Calculated properties

electron-induced heterolysis VO(OH) → VO⁺ + OH⁻ in the gas phase
functional: CCSD(T)//ωB97X-D3(BJ)
remark: not checked against measurements; some of this molecule's thresholds have a large triples correction
thermodynamic threshold energy at 0 K: 10.05 eV

gas-phase dissociative ionization e⁻ + PH2(NHtBu) → PH(NHtBu) + H⁺ + 2 e⁻
functional: CCSD(T)//ωB97X-D3(BJ)
remark: not checked against measurements
thermodynamic threshold energy at 0 K: 16.78 eV

gas-phase dissociative ionization e⁻ + ScH(NHMe)2 → Sc(NHMe)2 + H⁺ + 2 e⁻
functional: PBE0-D3(BJ)//ωB97X-D3(BJ)
remark: not checked against measurements
thermodynamic threshold energy at 0 K: 16.66 eV

loss of O⁻ from IrO<sub>2</sub>H on gas-phase electron attachment to leave neutral Ir(O)H
functional: CCSD(T)//ωB97X-D3(BJ)
remark: not checked against measurements; some of this molecule's thresholds have a large triples correction
thermodynamic threshold energy at 0 K: 4.73 eV

gas-phase ion-pair formation e⁻ + HfCp2Br → HfCp2⁺ + Br⁻ + e⁻
functional: r²SCAN-D4//ωB97X-D3(BJ)
remark: not checked against measurements
thermodynamic threshold energy at 0 K: 6.86 eV

the gas-phase ion-pair formation e⁻ + SiCl3(Me-amd) → SiCl2(Me-amd)⁺ + Cl⁻ + e⁻, Me-amd: N,N'-dimethylacetamidinato
functional: B2GP-PLYP-D3(BJ)//ωB97X-D3(BJ)
remark: not checked against measurements
thermodynamic threshold energy at 0 K: 5.87 eV

the gas-phase dissociative ionization e⁻ + XeF2 → XeF + F⁺ + 2 e⁻
functional: r²SCAN-D4//ωB97X-D3(BJ)
remark: not checked against measurements
thermodynamic threshold energy at 0 K: 19.85 eV

gas-phase dissociative ionization e⁻ + MoCp(allyl) → Mo(allyl)⁺ + Cp + 2 e⁻
functional: B2GP-PLYP-D3(BJ)//ωB97X-D3(BJ)
remark: not checked against measurements; a ground state's spin is unsure
thermodynamic threshold energy at 0 K: 10.47 eV